Simulation summary

r²SCAN run on SrGdAgS3 (C2/m) (remark: has imaginary modes; without LO-TO splitting) finished: ω_max(Γ) = 294 cm-1
r²SCAN run on CuDyPbSe₃ (Pnma) (remark: without LO-TO splitting) finished: ω_max(Γ) = 202 cm-1
r²SCAN run on CuErO₈W₂ (P1̄) (remark: without LO-TO splitting) finished: ω_max(Γ) = 915 cm-1
r²SCAN run on Bi₁₄O₂₄W (P1) (remark: without LO-TO splitting) finished: ω_max(Γ) = 935 cm-1